DFT results

When one impact of a neutral 15 eV Ar atom on bare a-Al$_2$O$_3$ (normal incidence, aimed 0.1 Å from the highest atom (O), path passing 0.10 Å from O at the top and 1.49 Å from Al 0.5 Å below the top, slab at 0 K, at peak force on the projectile) is calculated with r²SCAN molecular dynamics (remark: one trajectory, not a mean; a learned potential made the glass), the force on the projectile is 16.1 eV/Å, the distance from the projectile to the nearest O atom is 1.78 Å and the depth of the projectile (below the host's highest atom, negative above it) is -1.54 Å.
When the step 1,3-cyclohexadiene* → cyclo[CH$_2$CHCHCHCHCH]* + H* on Ru(0001) bearing a precoverage of 11.8 F atoms per nm² (1.02 nm² cell, chd: 1,3-cyclohexadiene) is calculated with rev-vdW-DF2 (remark: the barrier may be too low, as DFT didn't follow the whole path), the C-H distance in the transition state (breaking bond) is 1.54 Å, the magnitude of the transition state's imaginary frequency (rigid slab) is 795 cm-1, the net Bader charge on the adsorbate in the transition state is 0.69 e and the zero-point correction to the forward barrier is -0.15 eV.
When H$_2$(ads) on Mo$_3$Si(110) with Si termination and a precoverage of 14.8 Si/nm² (1.35 nm² of surface per periodic cell) is calculated with RPBE//rev-vdW-DF2 (remark: the same calculation in rev-vdW-DF2 missed its lab check on clean surfaces; the layer has a lower arrangement that the search missed; it binds differently on the clean surface), the change in adsorption energy from the clean surface (positive if weaker) is 0.18 eV.
We ran ωB97M-V//ωB97X-D3(BJ) on the product complex for the gas-phase protonolysis reaction IrF$_6$ + CH$_3$SH → Ir(CH$_3$S)F$_5$ + HF (S = 3/2) (remark: not checked against measurements; strong spin-orbit coupling is left out) and found that its enthalpy at 298 K relative to the separated reactants is -165.6 kJ/mol.
We ran RPBE on rescaled PBEsol geometries on the [1-12] step on the (110) surface of rhodium [Fm-3m, #225] (no reconstruction, monolayer-high, from the (5 3 -1) vicinal surface with 4.4 Å wide terraces) (remark: rough, as it depends on the slab's thickness; such dipoles came out smaller than the few measured ones) and found that its step dipole moment per period (positive if it lowers the work function) is -0.025 D.
When the ($\mathrm{As_{Ge}}$ + $\mathrm{P_{Ge}}$) complex in diamond-cubic germanium [Fd-3m, #227] (experimental lattice constants, q = 0, C_3v point group) is calculated with GGA-PBEsol, the mean distance from P to 3 Ge neighbours (for the defect's P, 64-site cell, one k-point) is 2.344 Å.
We ran ωB97M-V//r²SCAN+rVV10 on the ligand transfer F* + AlCl(CH3)2 → CH3* + AlFCl(CH3), which hands CH3 to a top Sc atom (originally bonded to 6 F) on ScF3(100) at its sixfold site (1.62 nm² cell) (remark: r2SCAN+rVV10 missed its lab check on barriers; a higher saddle may lie on the way; a more strongly bound state lies off this path) and found that its overall barrier (largest rise from any state to a later one, desorption included) is 3.02 eV.
When Si-Si scission by OH⁻(aq) (Si model cluster: SiH(SiH$_3$)$_2$-SiH$_3$) (with 6 extra explicit water molecules and 1 M etchant, via an associative route) is calculated with PBE0-D3(BJ)/SMD//B3LYP-D4 (remark: this method missed its lab check; the change with temperature is unreliable), the log10 of the Eyring rate per bond in s⁻¹ (80 °C, 1 mol/L of etchant) is 2.0.